First-principles data

PBEsol on r2SCAN geometries run on monoclinic ZrO2(010) between TiN(001) electrodes, model's 8 Zr atoms bonded to five O and one N in the monoclinic ZrO2(010) in a stack (remark: atoms' shifts narrowly missed their lab check; one small model of the interface; the stack has a lower, rebuilt form; the stack's own moments are left out; the shift's zero is unsure by a few tenths of an eV) finished: average initial-state Zr 3d XPS shift from the mean binding energy in the monoclinic ZrO₂(010) region 3–5.5 Å away from the metal = -0.38 eV, minimum Zr 3d initial-state CLS relative to the average binding energy 3 to 5.5 Å from the metal in m-ZrO₂(010) = -0.74 eV, highest Zr 3d binding energy shift excluding final-state effects, measured from the average line 3 to 5.5 Å away from the metal in monoclinic ZrO₂(010) = 0.20 eV